DFT results

compound & symmetry & case & functional & result \\
\hline
VRu2Zn & Fm-3m & neutral Ru-on-Zn antisite, 32-atom cell & PBEsol & density of electronic states g(E) within roughly 0.4 eV on either side of the Fermi level 0.770 states/eV per atom; spin polarization near the Fermi level -0.74 %; net spin magnetic moment per cell 1.208 μ_B; maximum local spin moment 0.547 μ_B \\
CuAl2AsSe2 & No. 119 & (100) facet, d_slab = 7.9 Å & HSE06 & computed Eg^dir 1.015 eV \\